crystal & symmetry & case & method & remark & result \\
\hline
V_O+2H complex in a-InGaO (In:Ga = 2:1) & - & mean across sites & HISS + transition-state theory with r2SCAN prefactors & a learned potential made the glass; not checked against measurements; in r2SCAN it would probably ionise first at most sites & log10 of the jump rate in Hz at 100 °C, lowest-barrier H hop between metal neighbours, charge state 0 -0.1 \\
In3AlAs4 & P-43m & platinum-for-aluminum substitution (Pt_{Al}), ordered phase of the alloy & r2SCAN+rVV10 & this charge state isn't settled & minimum Pt–As interatomic distance in charge state 0 2.42 Å; magnitude of the Pt displacement from its lattice site for defect charge 0 0.20 Å; minimum Pt–As interatomic distance in charge state -1 2.43 Å; magnitude of the Pt displacement from its lattice site for defect charge -1 0.04 Å \\
H3PO4-promoted aqueous-phase hydrolysis of the Ge-Si linkage in the GeH(SiH3)(OH)-SiH3 cluster representing SiGe & - & adduct-free direct pathway, 1 M etchant, 3 added explicit waters & r2SCAN-D4/SMD//B3LYP-D4 & this method missed its lab check & ΔG of the reactant complex vs. separated reactants (25 °C) 19.1 kJ/mol; ΔG‡(TS1) from separated reactants for Ge–O formation, Ge–Si cleavage and H transfer at 25 °C 161.4 kJ/mol; free energy of the first intermediate with respect to the isolated reactants, bond cleaved and a new group attached to the central atom, 25 °C 155.6 kJ/mol; ΔG(IM2) relative to isolated reactants (bond cleaved, new group on central atom, T = 25 °C) 158.5 kJ/mol; ΔGPC relative to isolated reactants (T = 25 °C) -7.8 kJ/mol \\
GaN & - & complex formed by a magnesium-for-gallium substitution and a cadmium-for-gallium substitution (Mg_{Ga}–Cd_{Ga}), charge 0, spin 1, about Cs symmetry, nucleus: Ga with 4 N at 1.90 to 1.95 Å, 3.98 Å from the atom with the most spin, mean of 2 alike & HSE06 & the isotropic part lacks core polarization & principal value of A(⁶⁹Ga) closest to zero -44.1 MHz; gallium-69 hyperfine parameter along the principal axis of second-strongest coupling -47.3 MHz; ⁶⁹Ga A-tensor eigenvalue of largest magnitude -47.7 MHz \\
pristine (110) face of NiAl & - & ordered monolayer of the phosphonic acid C6H2F5O3P (R-PO(OH)2 → RPO3H* + ½ H2, R = pentafluorophenyl), areal density 4.33 nm⁻², 2-molecule supercell & r2SCAN+rVV10 on rev-vdW-DF2 geometries & not checked against measurements & SAM formation energy per molecule vs the unfunctionalized surface and gas-phase precursor (negative if exothermic) -2.60 eV; work function of the bare surface 4.86 eV \\
the reaction [CH3][N]1[SiH]2[N]([CH3])[C]12[CH3]* → cyclo[C(CH3)(NCH3)N(CH3)SiH]* on Ni/Si-terminated NiSi(010) (axes b < a < c) & - & - & rev-vdW-DF2 & not checked against measurements; a pose with a barely broken bond is lower & reaction energy at infinite separation of the adsorbed species 0.43 eV \\
otherwise bare GaSb(110) & - & reaction PH2* → PH* + H* (decomposition of an adsorbed fragment; the group's H moves to a surface Sb atom that is three or more bonds from its site, and its P atom bonds to a surface Ga atom that is two bonds from its site) at two bonded surface atoms (Ga-PH2 and Sb-H), A = 1.58 nm² per surface cell & transition-state theory on r2SCAN+rVV10 & this method missed its lab check on barriers; the surface rearranged as it relaxed & log10 of k in 1/s for the activated step at a temperature of 400 °C -0.8; log10 of k in 1/s for the activated step at a temperature of 550 °C 1.5; log10 of k in 1/s for the activated step at a temperature of 700 °C 3.1 \\
3C-SiC & - & chromium-for-silicon substitution (Cr_{Si}), 3C polytype, charge +1, spin 1/2, about D2d symmetry, nucleus: C with 4 Si at 1.88 to 1.89 Å, 3.62 Å from the atom with the most spin, mean of 4 alike & r2SCAN on HSE06 geometries & - & N↑ − N↓ in the atom's Voronoi cell -0.007 electrons \\
Ga vacancy with added 2 H near the interface of SiO2 on the polar faces of GaN & - & interface 1 (SiO2 on Ga-polar GaN(0001)), 3.3 Å into the GaN & HISS & one site in one model; the defect moves or rebonds away from this site; a broken-symmetry spin state; not checked against measurements & binding energy w.r.t. 2 gas-phase H atoms (positive when bound), Fermi level at the valence band edge of GaN 7.39 eV \\
amorphous InGaZnO_x (In/Ga/Zn molar ratio 5/1/6) & - & O atom (bonded to 1 In and 3 Zn; 2.61 Å from the defect) at an O vacancy holding two H (charge 0; as two H on metals; the missing O was bonded to 1 In and 2 Zn; nearest metals Zn at 1.9 Å, In at 2.1 Å, Zn at 2.1 Å, Zn at 2.8 Å and Zn at 3.0 Å) & r²SCAN & not checked against measurements; a learned potential made the glass; includes a lasting rearrangement of the glass; with the core hole its sign may differ & initial-state ΔBE(O 1s) vs. the O mean in the defect-free film 0.12 eV; initial-state contribution to the O 1s binding energy shift, referenced to the same atom with no defect present 0.00 eV \\
amorphous indium gallium oxide with an atomic In:Ga ratio of 3:1 & - & O atom (bonded to 2 In and 1 Ga; 3.66 Å from the defect) at interstitial H (charge -1; as a hydroxyl; nearest metals Ga at 2.3 Å, In at 2.7 Å, In at 2.8 Å, In at 2.9 Å and In at 3.1 Å) & HSE06 on r2SCAN geometries & such values missed their lab check; a learned potential made the glass; metals trap two of the electrons, and in HSE06 such forms are almost never as stable as charge +1; includes a lasting rearrangement of the glass & ¹⁷O quadrupolar coupling constant C_Q 5.67 MHz \\
amorphous In-Ga-Zn oxide (In:Ga:Zn = 3:2:1) & - & O atom (bonded to 2 In and 1 Ga at 1.85 to 2.25 Å), defect-free, quenched sample 8 & r2SCAN with semicore states & such values missed their lab check; a learned potential made the glass & ¹⁷O quadrupolar coupling constant C_Q 5.05 MHz \\
O/Ir(100) (single adatom) & - & - & r2SCAN+rVV10 & - & adatom–Ir bond length (shortest) at the lowest-barrier diffusion transition state 1.98 Å; zTS − z_top(clean) for the lowest-barrier hop 1.17 Å; Bader charge at the transition state of the lowest-barrier hop -0.83 e; absolute value of the Hirshfeld-projected spin moment on the adatom, easiest-hop TS 0.00 μ_B \\
MoSi2 & I4/mmm & freestanding 1.17-nm-thick (001)-oriented thin film, atomic layers: 9, termination: Si on Mo (both surfaces), as-cut outer layer spacing: 1.29 Å, adsorbate: N (ordered, top surface), coverage: 9.7 atoms/nm², temperature: 300 K, current direction: [010] & RPBE on rescaled r2SCAN geometries & not checked against measurements & ballistic conductance per unit width G/W 5.05 G₀/nm; G_ballistic/A 0.331 ×10¹⁵ S/m²; ratio of ballistic conductance per cross-sectional area to that of the bulk 2.96; σ/σ_bulk (same constant τ) 1.83; ballistic conductance relative to the clean film along the same crystal direction 1.39 \\
Si0.5Ge0.5(100)-(2×1), with one Cl on each dimer atom & - & N atom (in N2, which has no bond to the surface; bonded to N; one of 2 alike) of reacted N2O (split into N2 (with no bond to the surface) and O (on Si)), coverage 0.82 per nm² & r2SCAN ΔSCF on r2SCAN+rVV10 geometries & not checked against measurements; one random arrangement of the alloy; other products may be lower; less sure, as electrons probably drifted into a level that the hole pulls down; a charge-transfer final state, so the main line may lie higher & chemical shift ΔEb of the nitrogen 1s binding energy relative to nitrogen bonded to nitrogen in N2O vapour -1.70 eV; final-state contribution to the N 1s core-level shift relative to N bonded to N in gas-phase N2O -1.94 eV \\
amorphous indium zinc oxide with an atomic In:Zn ratio of 1:5 & - & Zn atom (bonded to 4 O at 1.92 to 1.98 Å) (the higher in coupling of 2 such), quenched structure 3, no defects & LAK on r2SCAN geometries & such values missed their lab check; a learned potential made the glass & ⁶⁷Zn quadrupole coupling constant (C_Q) 13.3 MHz \\
bare, unpassivated (100) MgO & - & Hf atom (in a molecule with no bond to the surface; bonded to 3 N and 5 C) of intact adsorbed HfCp(NMe2)3, adsorbed at an areal density of 0.71/nm² & r2SCAN ΔSCF on r2SCAN+rVV10 geometries & its lab check passed, but had no case like this; its calibration, in a metal, may not carry over; less sure for a transition metal in a compound & Hf 4f7/2 BE (vs. E_vac of the adsorbate-free surface, one-point calibration to experiment) 20.88 eV \\
CoSi2 & - & open [11-2] step on the (111) surface, CaF2-type, no reconstruction, vicinal (597) with 13.2 Å wide terraces ending in a complete Si-Co-Si trilayer, step one trilayer high, 2nd-lowest-energy edge (PBEsol, mid-range μ), stoichiometric, minimum edge CN = 5 on Si & r2SCAN+rVV10 on rescaled PBEsol geometries & such dipoles came out smaller than the few measured ones & step dipole moment per repeat unit (positive when it reduces the work function) 0.536 D \\
alpha-As2Se3 & - & gold-for-arsenic substitution (Au_{As}), site 4e (3 × Se, mean bond length 2.43 Å) & HSE06 & a lower state may be missing & zero-phonon line for electron capture in charge state 0 1.22 eV; reorganisation energy λ for electron capture by a centre of charge 0 0.25 eV; avg. phonon energy (e⁻ capture at q = 0) 17 meV; lower-bound estimate of the Huang–Rhys parameter S for electron trapping in charge state 0 15.2; classical NMP barrier (e⁻ capture, initial charge state 0) 0.93 eV; peak emission energy Eem for electron capture at charge 0 (if radiative) 0.97 eV \\
the reaction SiH3CH3* → CH3* + SiH3* on Si-terminated TaSi2(10-12) precovered with 11.8 Si per nm² & - & 1.53 nm² cell & RPBE//rev-vdW-DF2 & the reactant is unbound in this method, so this means little & forward activation barrier from the adsorbed reactant 1.52 eV \\
(0001) face of beta-Si3N4 bearing 6.0 chlorine atoms and 6.0 NH groups per square nanometer & - & etch step (*N)2(*NH)SiCl + HF(g) + H2O(g) → (*N)2(*NH)SiF + HCl(g) + H2O(g) (HF replacing Cl, with H2O as the proton's relay), simulation cell of 1.50 nm² & RPBE//r2SCAN+rVV10 & r2SCAN+rVV10 missed its lab check on barriers & ΔE‡ relative to the adsorbed reactants 1.58 eV; TS energy relative to isolated reactants 1.63 eV; reverse barrier height measured from the adsorbed product state 2.40 eV; overall barrier height (greatest energy of any state above any preceding one, desorption steps included) 1.63 eV \\
atomic H adsorbed on Si-terminated MnP-type RhSi(011) (axes b < a < c) precovered with 10.1 Si per nm² & - & in-plane cell area 1.58 nm² & r2SCAN+rVV10//rev-vdW-DF2 & the same calculation in rev-vdW-DF2 missed its lab check on clean surfaces; the surface itself rearranges; the search may have missed a lower arrangement of the layer & E_form (ref. H2(g)) -0.60 eV; weakening of adsorption relative to the clean surface (positive if weaker) -0.22 eV \\
5L MoSe2 (AbA BcB AbA CaC AbA) & - & stacking listed bottom to top, anions in uppercase & rev-vdW-DF2 & not checked against measurements; sensitive to the choice of valence shells & vertical distance between the adjacent surface atomic planes of layers 1 and 2, counted from the bottom 3.152 Å; vertical distance between the adjacent surface atomic planes of layers 2 and 3, counted from the bottom 3.153 Å; vertical distance between the adjacent surface atomic planes of layers 3 and 4, counted from the bottom 3.154 Å; vertical distance between the adjacent surface atomic planes of layers 4 and 5, counted from the bottom 3.155 Å \\
the gas-phase ligand exchange Ti(N(CH3)2)2Cl2 + Si2H6 → TiH(N(CH3)2)2Cl + SiH3SiH2Cl & - & - & ωB97X-D3(BJ) & - & molar reaction entropy ΔrS at T = 298 K and p = 1 bar 17.6 J/(mol K); ΔZPVE from reactants to products -1.7 kJ/mol \\